According to HSE06 with spin-orbit coupling where it matters, at 300 K, monoclinic Sr3Si2As4 in C2/c, No. 15 has a density of states effective mass of holes calculated with the HSE06 hybrid functional of 0.81 m_0.
According to a hydrogen-like model (on r2SCAN's band mass), a La substitutional on Mg in low-pressure magnesium boronitride (remark: a hydrogen-like estimate) has a deepest defect level from the nearest band edge (HSE06) of 0.07 eV and a La donor level below the conduction band minimum (HSE06) of 0.07 eV.
At the HSE06 level, triclinic MnSc7W12O48 in P1, No. 1 shows a theoretical electronic band gap of 3.26 eV.
According to r²SCAN, monoclinic KLiSi2O5 in P2_1, No. 4 has a heat of formation of -2.80 eV per atom.